Calculated properties

Crystal	Symmetry	Theory	Result
trigonal RuPtSrO6	P312	r²SCAN	mean Bader effective charge QB of Sr 1.71 e; mean Bader effective charge QB of Pt 1.77 e; mean Bader effective charge QB of Ru 2.17 e; mean Bader effective charge QB of O -0.94 e
monoclinic Nd2GeO5	P21/c	r²SCAN	mean Bader effective charge QB of Nd 2.25 e; mean Bader effective charge QB of Ge 2.42 e; mean Bader effective charge QB of O -1.38 e
monoclinic NiMnSb6	C2/m	r²SCAN	mean Bader effective charge QB of Mn 0.56 e; mean Bader effective charge QB of Ni -0.23 e; mean Bader effective charge QB of Sb -0.05 e
PbEr2S4	Pnma	r²SCAN	mean Bader effective charge QB of Pb 1.16 e; mean Bader effective charge QB of Er 1.98 e; mean Bader effective charge QB of S -1.28 e
tetragonal In4Mg4Sr	P42/nmc	r²SCAN	mean Bader effective charge QB of Sr 1.39 e; mean Bader effective charge QB of Mg 1.38 e; mean Bader effective charge QB of In -1.72 e
rhombohedral CaMg2Cl6·12H2O	R-3	r²SCAN+rVV10	mean Bader effective charge QB of Ca 1.60 e; mean Bader effective charge QB of Mg 1.79 e; mean Bader effective charge QB of O -1.28 e; mean Bader effective charge QB of H 0.62 e; mean Bader effective charge QB of Cl -0.78 e
orthorhombic ScCuCaS3	Pnma	r²SCAN	mean Bader effective charge QB of Ca 1.54 e; mean Bader effective charge QB of Cu 0.41 e; mean Bader effective charge QB of Sc 1.85 e; mean Bader effective charge QB of S -1.27 e
hexagonal Ir2Cs3H9	P63/mmc	r²SCAN	mean Bader effective charge QB of Cs 0.82 e; mean Bader effective charge QB of Ir 0.15 e; mean Bader effective charge QB of H -0.31 e
Sc2InC	R-3m	r²SCAN	mean Bader effective charge QB of Sc 1.64 e; mean Bader effective charge QB of In -1.04 e; mean Bader effective charge QB of C -2.24 e
monoclinic MgH2F6	C2/c	r²SCAN	mean Bader effective charge QB of Mg 1.81 e; mean Bader effective charge QB of H 0.76 e; mean Bader effective charge QB of F -0.55 e
orthorhombic IrTi3O	Cmcm	r²SCAN	mean Bader effective charge QB of Ti 1.31 e; mean Bader effective charge QB of Ir -2.43 e; mean Bader effective charge QB of O -1.50 e
tetragonal In2CaTe4	I4/m	r²SCAN+rVV10	mean Bader effective charge QB of Ca 1.53 e; mean Bader effective charge QB of In 0.83 e; mean Bader effective charge QB of Te -0.80 e
orthorhombic Ni3Ca2B6	Cmmm	r²SCAN	mean Bader effective charge QB of Ca 1.39 e; mean Bader effective charge QB of Ni -0.07 e; mean Bader effective charge QB of B -0.43 e
monoclinic C11H7N	P21	r²SCAN+rVV10	mean Bader effective charge QB of C 0.07 e; mean Bader effective charge QB of H 0.07 e; mean Bader effective charge QB of N -1.29 e
rhombohedral Sn12InMg6	R-3	r²SCAN	mean Bader effective charge QB of Mg 1.46 e; mean Bader effective charge QB of In -0.73 e; mean Bader effective charge QB of Sn -0.67 e
monoclinic KGeBS4	P21	r²SCAN	mean Bader effective charge QB of K 0.86 e; mean Bader effective charge QB of Ge 1.43 e; mean Bader effective charge QB of B 1.60 e; mean Bader effective charge QB of S -0.97 e
monoclinic Ba6As2PTe	P21/c	r²SCAN+rVV10	mean Bader effective charge QB of Ba 1.22 e; mean Bader effective charge QB of As -1.94 e; mean Bader effective charge QB of P -1.93 e; mean Bader effective charge QB of Te -1.50 e
tetragonal Pd2IrRh5	I4/mmm	r²SCAN	mean Bader effective charge QB of Rh 0.05 e; mean Bader effective charge QB of Ir -0.10 e; mean Bader effective charge QB of Pd -0.09 e
monoclinic Sn4SiSe6	Cc	r²SCAN+rVV10	mean Bader effective charge QB of Sn 0.91 e; mean Bader effective charge QB of Si 2.21 e; mean Bader effective charge QB of Se -0.97 e
orthorhombic InNi2Sm2	Cmmm	r²SCAN	mean Bader effective charge QB of Sm 1.37 e; mean Bader effective charge QB of Ni -0.95 e; mean Bader effective charge QB of In -0.84 e
Mg4Pt2AlGe	P-6m2	r²SCAN	mean Bader effective charge QB of Mg 1.55 e; mean Bader effective charge QB of Pt -3.70 e; mean Bader effective charge QB of Al 1.51 e; mean Bader effective charge QB of Ge -0.32 e
rhombohedral MnNi2GeO6	R3	r²SCAN+U	mean Bader effective charge QB of Ni 1.34 e; mean Bader effective charge QB of Mn 2.02 e; mean Bader effective charge QB of Ge 2.52 e; mean Bader effective charge QB of O -1.20 e
monoclinic InZnSr	C2/m	r²SCAN	mean Bader effective charge QB of Sr 1.33 e; mean Bader effective charge QB of Zn -0.59 e; mean Bader effective charge QB of In -0.74 e
orthorhombic Al2Ba3Ge3	Cmcm	r²SCAN	mean Bader effective charge QB of Ba 1.16 e; mean Bader effective charge QB of Al 1.17 e; mean Bader effective charge QB of Ge -1.94 e